According to PET-MAD-S 1.6 (machine-learned potential), Ra2ScBiO6 in Fm-3m, cubic has a G_H of 81.58 GPa, an aggregate Young's modulus Y (VRH) of 200.2 GPa, a ν_VRH of 0.227, a longitudinal acoustic velocity (polycrystalline average) of 5.162 km s⁻¹, a transverse acoustic velocity v_T in polycrystalline form of 3.069 km s⁻¹ and a Debye characteristic temperature from elastic data of 406.9 K. At the PET-OMAD-S (machine-learned potential) level, HfV3C4 in Pm-3m, cubic shows a G_H of 167.6 GPa, an aggregate Young's modulus Y (VRH) of 419.4 GPa, a single-crystal elastic constant C11 of 571.9 GPa, a single-crystal elastic constant C12 of 135.3 GPa, a single-crystal elastic constant C44 of 140.3 GPa and a ν_VRH of 0.251. According to PET-OMat-S (machine-learned potential), ScZrRuRh in F-43m, cubic has a G_H of 62.85 GPa, an aggregate Young's modulus Y (VRH) of 166.0 GPa, a single-crystal elastic constant C11 of 248.0 GPa, a single-crystal elastic constant C12 of 107.4 GPa, a single-crystal elastic constant C44 of 58.30 GPa and a ν_VRH of 0.321. At the PET-OMat-S+D3(BJ) (machine-learned potential) level, Ga3Al2As4Sb in R3m, rhombohedral shows a G_H of 35.90 GPa, an aggregate Young's modulus Y (VRH) of 90.42 GPa, a single-crystal elastic constant C11 of 114.5 GPa, a single-crystal elastic constant C12 of 37.31 GPa, a single-crystal elastic constant C13 of 32.65 GPa and a single-crystal elastic constant C33 of 129.6 GPa. At the DFT (PBEsol) level, CaSnSe2 in P4/mmm, tetragonal shows a G_H of 28.89 GPa, an aggregate Young's modulus Y (VRH) of 73.52 GPa, a frequency of the highest optical mode at Γ in the computed cell of 183.8 cm^-1, a ν_VRH of 0.272, a longitudinal acoustic velocity (polycrystalline average) of 4.272 km s⁻¹ and a transverse acoustic velocity v_T in polycrystalline form of 2.389 km s⁻¹. At the PET-OMAD-S (machine-learned potential) level, HfZr3Ag2 in P4mm shows a G_H of 34.79 GPa, an aggregate Young's modulus Y (VRH) of 93.70 GPa, a single-crystal elastic constant C11 of 140.8 GPa, a single-crystal elastic constant C12 of 61.19 GPa, a single-crystal elastic constant C13 of 97.93 GPa and a single-crystal elastic constant C33 of 129.1 GPa. According to SevenNet-0 (machine-learned potential), Cs2Li4BiSb in Pmm2 has a G_H of 9.06 GPa, an aggregate Young's modulus Y (VRH) of 21.84 GPa, a frequency of the highest optical mode at Γ in the computed cell of 363.6 cm^-1, an energy of mixing ΔE_mix (reference states: CsLi2Sb and CsLi2Bi, both in space group Pmmn) of 2.414 meV atom⁻¹, a ν_VRH of 0.206 and a longitudinal acoustic velocity (polycrystalline average) of 2.463 km s⁻¹. According to DFT (PBEsol), Hg4ZnSe2Te3 in Imm2, orthorhombic has a G_H of 15.49 GPa, an aggregate Young's modulus Y (VRH) of 41.88 GPa, a ν_VRH of 0.352, a longitudinal acoustic velocity (polycrystalline average) of 2.986 km s⁻¹, a transverse acoustic velocity v_T in polycrystalline form of 1.427 km s⁻¹ and a Debye characteristic temperature from elastic data of 152.5 K. At the PET-OMat-S (machine-learned potential) level, NbW4MoC6 in P-6m2, hexagonal shows a G_H of 235.1 GPa, an aggregate Young's modulus Y (VRH) of 576.5 GPa, a single-crystal elastic constant C11 of 637.2 GPa, a single-crystal elastic constant C12 of 192.9 GPa, a single-crystal elastic constant C13 of 165.4 GPa and a single-crystal elastic constant C33 of 855.6 GPa. At the PET-MAD-S 1.6 (machine-learned potential) level, TaMo2Pt in Ama2, orthorhombic shows a G_H of 79.72 GPa, an aggregate Young's modulus Y (VRH) of 212.0 GPa, a frequency of the highest optical mode at Γ in the computed cell of 247.0 cm^-1, an energy of mixing ΔE_mix (reference states: Mo3Pt and Ta3Pt, both in space group Pm-3n) of -63.23 meV atom⁻¹, a ν_VRH of 0.330 and a longitudinal acoustic velocity (polycrystalline average) of 4.614 km s⁻¹. At the PET-OMAD-S (machine-learned potential) level, Pd3Si2 in P-3m1 shows a G_H of 25.63 GPa, an aggregate Young's modulus Y (VRH) of 72.89 GPa, a single-crystal elastic constant C11 of 212.2 GPa, a single-crystal elastic constant C12 of 135.0 GPa, a single-crystal elastic constant C13 of 120.4 GPa and a single-crystal elastic constant C33 of 224.7 GPa. At the DFT (PBEsol) level, LiCaZrAu in F-43m, cubic shows a G_H of 31.12 GPa, an aggregate Young's modulus Y (VRH) of 81.13 GPa, a single-crystal elastic constant C11 of 105.8 GPa, a single-crystal elastic constant C12 of 50.30 GPa, a single-crystal elastic constant C44 of 33.62 GPa and a ν_VRH of 0.303. At the PET-MAD-S 1.6 (machine-learned potential) level, CsK3S2 in P-4m2, tetragonal shows a G_H of 6.32 GPa, an aggregate Young's modulus Y (VRH) of 17.02 GPa, a single-crystal elastic constant C11 of 28.39 GPa, a single-crystal elastic constant C12 of 16.07 GPa, a single-crystal elastic constant C13 of 11.28 GPa and a single-crystal elastic constant C33 of 32.96 GPa. According to SevenNet-l3i5 (machine-learned potential), Ba2NaAuO4 in P4/mmm, tetragonal has a G_H of 39.11 GPa, an aggregate Young's modulus Y (VRH) of 98.56 GPa, a ν_VRH of 0.260, a longitudinal acoustic velocity (polycrystalline average) of 4.283 km s⁻¹, a transverse acoustic velocity v_T in polycrystalline form of 2.439 km s⁻¹ and a Debye characteristic temperature from elastic data of 310.1 K. According to DFT (PBEsol), In4AlSb3P2 in Cm, monoclinic has a G_H of 25.96 GPa, an aggregate Young's modulus Y (VRH) of 66.84 GPa, a frequency of the highest optical mode at Γ in the computed cell of 403.4 cm^-1, an energy of mixing ΔE_mix (reference states: In4AlSb5 and In4AlP5, both in space group Imm2) of 32.23 meV atom⁻¹, a ν_VRH of 0.288 and a theoretical Vickers hardness (H_v, empirical model) of 3.919 GPa. According to PET-OMAD-S (machine-learned potential), Na2Ag2Al in Immm, orthorhombic has a G_H of 13.55 GPa, an aggregate Young's modulus Y (VRH) of 35.76 GPa, a ν_VRH of 0.320, a longitudinal acoustic velocity (polycrystalline average) of 3.465 km s⁻¹, a transverse acoustic velocity v_T in polycrystalline form of 1.784 km s⁻¹ and a Debye characteristic temperature from elastic data of 210.6 K. According to r2SCAN meta-GGA, TaNb3As4 in C2, monoclinic has a G_H of 98.01 GPa, an aggregate Young's modulus Y (VRH) of 248.0 GPa, a frequency of the highest optical mode at Γ in the computed cell of 287.4 cm^-1, an energy of mixing ΔE_mix (reference states: NbAs and TaAs, both in space group I41md) of -1.644 meV atom⁻¹, a ν_VRH of 0.265 and a longitudinal acoustic velocity (polycrystalline average) of 5.839 km s⁻¹. At the SevenNet-l3i5 (machine-learned potential) level, Ba2GaSn in Amm2, orthorhombic shows a G_H of 8.47 GPa, an aggregate Young's modulus Y (VRH) of 22.45 GPa, a ν_VRH of 0.325, a longitudinal acoustic velocity (polycrystalline average) of 2.561 km s⁻¹, a transverse acoustic velocity v_T in polycrystalline form of 1.304 km s⁻¹ and a Debye characteristic temperature from elastic data of 128.7 K. At the PET-OMat-S (machine-learned potential) level, TiNb2AlC2 in P3m1, trigonal shows a G_H of 119.4 GPa, an aggregate Young's modulus Y (VRH) of 292.8 GPa, a single-crystal elastic constant C11 of 331.5 GPa, a single-crystal elastic constant C12 of 91.63 GPa, a single-crystal elastic constant C13 of 113.1 GPa and a single-crystal elastic constant C33 of 305.1 GPa. At the vdW-DF2 level, Mg4Te3S in P-43m, cubic shows a G_H of 16.90 GPa, an aggregate Young's modulus Y (VRH) of 44.01 GPa, a frequency of the highest optical mode at Γ in the computed cell of 288.2 cm^-1, an energy of mixing ΔE_mix (reference states: MgTe and MgS, both in space group F-43m) of 38.29 meV atom⁻¹, a ν_VRH of 0.302 and a longitudinal acoustic velocity (polycrystalline average) of 4.299 km s⁻¹. According to PET-OMAD-S (machine-learned potential), scheelite calcium tungsten oxide has a G_H of 27.65 GPa, an aggregate Young's modulus Y (VRH) of 74.56 GPa, a single-crystal elastic constant C11 of 142.2 GPa, a single-crystal elastic constant C12 of 70.05 GPa, a single-crystal elastic constant C13 of 47.19 GPa and a single-crystal elastic constant C33 of 127.8 GPa. As measured, it has a shear modulus of 37.18 GPa (tetragonal, 295 K, Hill average of measured adiabatic single-crystal elastic constants), a Young's modulus of 96 GPa, a C11 of 146 GPa (tetragonal, single crystal, 298 K), a C12 of 55.4 GPa (single crystal, 293 K), a C13 of 39.2 GPa (tetragonal, single crystal, 298 K) and a C33 of 128 GPa (single crystal, 293 K). At the PET-OMAD-S (machine-learned potential) level, In5P2As2Sb in Imm2, orthorhombic shows a G_H of 24.44 GPa, an aggregate Young's modulus Y (VRH) of 63.71 GPa, a ν_VRH of 0.303, a theoretical Vickers hardness (H_v, empirical model) of 3.691 GPa, a longitudinal acoustic velocity (polycrystalline average) of 4.022 km s⁻¹ and a transverse acoustic velocity v_T in polycrystalline form of 2.138 km s⁻¹. At the r2SCAN meta-GGA level, CrVO4-type gallium orthophosphate shows a G_H of 83.68 GPa, an aggregate Young's modulus Y (VRH) of 205.2 GPa, a ν_VRH of 0.226, a longitudinal acoustic velocity (polycrystalline average) of 7.307 km s⁻¹ and a transverse acoustic velocity v_T in polycrystalline form of 4.349 km s⁻¹. At the PET-OMat-S (machine-learned potential) level, BeCN2 in I-4m2, tetragonal shows a G_H of 37.51 GPa, an aggregate Young's modulus Y (VRH) of 101.7 GPa, a single-crystal elastic constant C11 of 203.4 GPa, a single-crystal elastic constant C12 of 5.71 GPa, a single-crystal elastic constant C13 of 80.98 GPa and a single-crystal elastic constant C33 of 450.4 GPa. According to SevenNet-l3i5 (machine-learned potential), Hf2ZrTaTi8 in C2/m, monoclinic has a G_H of 19.35 GPa, an aggregate Young's modulus Y (VRH) of 54.90 GPa, a frequency of the highest optical mode at Γ in the computed cell of 183.2 cm^-1, an energy of mixing ΔE_mix (reference states: HfZrTi4 and HfTaTi4, both in space group Immm) of 6.172 meV atom⁻¹, a ν_VRH of 0.418 and a longitudinal acoustic velocity (polycrystalline average) of 4.297 km s⁻¹. At the PET-OMat-S (machine-learned potential) level, MoAlB4 in Immm, orthorhombic shows a G_H of 162.5 GPa, an aggregate Young's modulus Y (VRH) of 397.2 GPa, a ν_VRH of 0.222, a longitudinal acoustic velocity (polycrystalline average) of 9.241 km s⁻¹, a transverse acoustic velocity v_T in polycrystalline form of 5.522 km s⁻¹ and a Debye characteristic temperature from elastic data of 887.0 K. At the SevenNet-0 (machine-learned potential) level, AlNbO4 (aluminium niobate) in P2_1/c, monoclinic shows a G_H of 95.54 GPa, an aggregate Young's modulus Y (VRH) of 248.2 GPa, a ν_VRH of 0.299, a longitudinal acoustic velocity (polycrystalline average) of 8.384 km s⁻¹, a transverse acoustic velocity v_T in polycrystalline form of 4.491 km s⁻¹ and a Debye characteristic temperature from elastic data of 676.7 K. At the SevenNet-0 (machine-learned potential) level, Cs2AlH5 in P4/mmm shows a G_H of 10.82 GPa, an aggregate Young's modulus Y (VRH) of 26.06 GPa, a single-crystal elastic constant C11 of 25.30 GPa, a single-crystal elastic constant C12 of 4.46 GPa, a single-crystal elastic constant C13 of 7.67 GPa and a single-crystal elastic constant C33 of 49.98 GPa. At the DFT (PBEsol) level, BeCuGaSe3 in Cm, monoclinic shows a G_H of 36.39 GPa, an aggregate Young's modulus Y (VRH) of 93.68 GPa, a ν_VRH of 0.287, a longitudinal acoustic velocity (polycrystalline average) of 4.798 km s⁻¹ and a transverse acoustic velocity v_T in polycrystalline form of 2.622 km s⁻¹. At the DFT (PBEsol) level, Si2GeSn in P-4m2, tetragonal shows a G_H of 45.18 GPa, an aggregate Young's modulus Y (VRH) of 111.3 GPa, a single-crystal elastic constant C11 of 134.6 GPa, a single-crystal elastic constant C12 of 24.82 GPa, a single-crystal elastic constant C13 of 47.34 GPa and a single-crystal elastic constant C33 of 115.3 GPa. At the PET-OMat-S (machine-learned potential) level, ScPdP in P-62m, hexagonal shows a G_H of 59.59 GPa, an aggregate Young's modulus Y (VRH) of 155.2 GPa, a single-crystal elastic constant C11 of 202.0 GPa, a single-crystal elastic constant C12 of 88.91 GPa, a single-crystal elastic constant C13 of 98.58 GPa and a single-crystal elastic constant C33 of 200.5 GPa. At the EAM (force field) level, Ti2Ag3 in C2/m, monoclinic shows a G_H of 30.66 GPa, an aggregate Young's modulus Y (VRH) of 84.22 GPa, a ν_VRH of 0.373, a longitudinal acoustic velocity (polycrystalline average) of 4.373 km s⁻¹, a transverse acoustic velocity v_T in polycrystalline form of 1.966 km s⁻¹ and a Debye characteristic temperature from elastic data of 254.0 K.